PBE+D3(BJ) predicts that a two-dimensional structure of GeS4Sn has an ionization energy of 6.8 eV.
HSE predicts that a sheet of CdI2 has an ionization energy of 7.0 eV.
DFT-LDA gives a two-dimensional structure of SSeW an ionization energy of 5.6 eV.
GGA-PBE gives a two-dimensional structure of InTe an ionization energy of 5.4 eV.
DFT-LDA predicts that a sheet of InGaSe2 (remark: doubtful) has an ionization energy of 6.2 eV.
GGA-PBEsol predicts that a two-dimensional structure of Ga5InSeTe5 (+0.75% biaxial strain in its plane) (remark: doubtful) has an ionization energy of 5.3 eV.
PBE+D3 gives a sheet of TeI (-1.5% biaxial strain in its plane) an ionization energy of 5.0 eV.
PBE0@PBE predicts that a sheet of AuHO2 (-0.75% uniaxial strain along a shortest lattice vector) (remark: doubtful) has an ionization energy of 8.0 eV.
RPBE gives a two-dimensional structure of GaInS2 (+0.5% biaxial strain in its plane) (remark: doubtful) an ionization energy of 6.3 eV.
GGA-PBEsol gives a two-dimensional structure of PbS2Se2Sn3 (-1.5% biaxial strain in its plane) (remark: doubtful) an ionization energy of 4.3 eV.
r²SCAN gives a two-dimensional structure of As an ionization energy of 5.0 eV.
HSE06@PBE predicts that a sheet of WMoS4 (+1% uniaxial strain in its plane, at right angles to a shortest lattice vector) has an ionization energy of 6.0 eV.
GGA-PBE gives a sheet of GeBi2Te4 an ionization energy of 5.2 eV.
DFT-LDA gives a two-dimensional structure of GeSb2Se2Te2 (+0.75% uniaxial strain along a shortest lattice vector) (remark: doubtful) an ionization energy of 6.1 eV.
GGA-PBEsol gives a two-dimensional structure of PtSe2 (+1% uniaxial strain in its plane, at right angles to a shortest lattice vector) an ionization energy of 5.7 eV.
GGA-PBE gives a two-dimensional structure of S8TiZr3 (on the lattice of HfZr3S8) an ionization energy of 6.4 eV.